Simulation summary

According to HSE06+D3, the mercury cadmium telluride HgCdTe2 (R3m) has a theoretical direct gap Eg^dir of 0.69 eV, a theoretical Eg (with SOC) of 0.39 eV, a volumetric mass density of 7.05 g cm⁻³ and a decomposition energy ΔEd (compound minus competing phases) of 4 meV per atom. According to r2SCAN+rVV10, Cu2In2SiS6 (Cc) has a theoretical direct gap Eg^dir of 0.74 eV. According to HSE06, Li2PbGeO4 (I-42m) has a theoretical direct gap Eg^dir of 4.35 eV and a theoretical Eg (with SOC) of 3.33 eV. According to HSE06, the uranium tungsten oxide UWO5 (Pcca) has a theoretical direct gap Eg^dir of 0.51 eV. Measurements on In2Ge2O7 (C2/m) find a band gap of 4.43 eV. At the HSEsol level, thortveitite-type In2Ge2O7 shows a theoretical direct gap Eg^dir of 4.00 eV, a volumetric mass density of 5.80 g cm⁻³ and a decomposition energy ΔEd (compound minus competing phases) of 6 meV per atom. At the HSE06 level, the yttrium tungsten oxide Y2W2O7 (R3m) shows a theoretical direct gap Eg^dir of 0.15 eV. At the HSE06 level, rhombohedral Al4C3 shows a theoretical direct gap Eg^dir of 2.88 eV. According to HSE06, the sodium ruthenium hydride Na3RuH7 (P42/mnm) has a theoretical direct gap Eg^dir of 4.00 eV, a volumetric mass density of 2.48 g cm⁻³ and a decomposition energy ΔEd (compound minus competing phases) of -69 meV per atom. At the r2SCAN+rVV10 level, CsNa2AsO4 (P21/m) shows a theoretical direct gap Eg^dir of 3.78 eV. According to HSE06, InSn2BrCl4 (I4/mcm) has a theoretical direct gap Eg^dir of 3.41 eV. According to r2SCAN, RbPrO2 (R-3m) (remark: 4f levels left out) has a theoretical direct gap Eg^dir of 3.82 eV. According to HSE06, Ge3As2P (C2/m) has a theoretical direct gap Eg^dir of 1.11 eV and a theoretical Eg (with SOC) of 0.98 eV. At the r2SCANh level, monoclinic AlNbO4 (C2/m) shows a theoretical direct gap Eg^dir of 5.19 eV, a volumetric mass density of 4.36 g cm⁻³ and a decomposition energy ΔEd (compound minus competing phases) of -28 meV per atom. Experiment gives Na3VO4 (cubic) a density of 2.722 g/cm³. At the r2SCANh level, the sodium vanadium oxide Na3VO4 (Pmn21) shows a theoretical direct gap Eg^dir of 5.55 eV, a volumetric mass density of 2.62 g cm⁻³ and a decomposition energy ΔEd (compound minus competing phases) of -103 meV per atom. At the r2SCAN level, Cd2OS (I-42d) shows a theoretical direct gap Eg^dir of 0.65 eV. According to HSE06, the strontium tin oxide SrSn3O4 (P-62c) has a theoretical direct gap Eg^dir of 2.35 eV. According to HSE06, SrNd2O4 (Fd-3m) (remark: 4f levels left out) has a theoretical direct gap Eg^dir of 5.08 eV. Experimentally, Bi4Ge3O12 (I-43d) has a band gap of 4.1 eV (eulytite, 298 K, approximate). According to HSE06, BGO (Bi4Ge3O12) has a theoretical direct gap Eg^dir of 4.99 eV and a theoretical Eg (with SOC) of 4.47 eV. According to HSE06, wurtzite-derived CdGeN2 has a theoretical direct gap Eg^dir of 2.26 eV and a theoretical Eg (with SOC) of 2.26 eV. According to HSE06, ZnPt3O6 (Cmmm) has a theoretical direct gap Eg^dir of 1.31 eV, a theoretical Eg (with SOC) of 1.14 eV, a volumetric mass density of 11.19 g cm⁻³ and a decomposition energy ΔEd (compound minus competing phases) of -30 meV per atom. According to r2SCAN+U, the nickel tungsten oxide Ni3WO6 (R-3) has a theoretical direct gap Eg^dir of 2.93 eV and a theoretical Eg (with SOC) of 2.69 eV. At the HSE06 level, Cu2HgSiSe4 (I-42m) shows a theoretical direct gap Eg^dir of 0.95 eV. At the HSE06 level, the strontium zinc selenide SrZnSe2 (Pmn21) shows a theoretical direct gap Eg^dir of 2.34 eV and a theoretical Eg (with SOC) of 2.30 eV. In the lab, GaTe (C2/m) shows a band gap of 1.69 eV (298 K). At the HSE06 level, m-GaTe shows a theoretical direct gap Eg^dir of 1.70 eV. At the r2SCANh level, the calcium tungsten oxide Ca7W4O19 (C2/m) shows a theoretical direct gap Eg^dir of 3.99 eV, a theoretical Eg (with SOC) of 3.92 eV, a volumetric mass density of 6.07 g cm⁻³ and a decomposition energy ΔEd (compound minus competing phases) of 71 meV per atom. At the HSE06 level, Zn2SnGeN4 (I-4) shows a theoretical direct gap Eg^dir of 2.03 eV and a theoretical Eg (with SOC) of 2.03 eV. According to r2SCAN0, the magnesium gallium fluoride MgGaF5 (P1) has a theoretical direct gap Eg^dir of 9.58 eV, a volumetric mass density of 3.77 g cm⁻³ and a decomposition energy ΔEd (compound minus competing phases) of 54 meV per atom. At the HSE06 level, Ba3Hf2O7 (I4/mmm) shows a theoretical direct gap Eg^dir of 5.30 eV. At the r2SCANh level, the scandium vanadium oxide ScV2O6 (Cm) shows a theoretical direct gap Eg^dir of 1.72 eV, a volumetric mass density of 4.02 g cm⁻³ and a decomposition energy ΔEd (compound minus competing phases) of 55 meV per atom. At the HSE06 level, Cu2InBSe4 (I-4) shows a theoretical direct gap Eg^dir of 1.71 eV and a theoretical Eg (with SOC) of 1.62 eV. According to HSE06, the magnesium aluminum telluride Mg2Al2Te5 (P-3m1) has a theoretical direct gap Eg^dir of 1.53 eV. At the HSE06 level, Rb2S5 (P212121) shows a theoretical direct gap Eg^dir of 2.80 eV.